DFT results

ordered Ta0.5Nb0.5Mo3 (P4/mmm, #123), 1 + 1 superlattice | MACE-MPA-0 (machine-learned potential) | compression modulus: 291 GPa
AuIn2 (I4/mcm, #140) | PET-MAD-S 1.6 (machine-learned potential) | E_f: -0.16 eV atom⁻¹; vs experimental value: AuIn2 (Fm-3m): formation enthalpy = -18 kcal/mol (298.15 K)
CaLaCuSe3 (P2_1/m, #11) | PET-OMat-S (machine-learned potential) | E_f: -1.52 eV atom⁻¹
Y2ZnMg (P4/mmm) | mBEEF | density of states N(E) averaged over approximately EF ± 0.4 eV: 0.857 states/eV per atom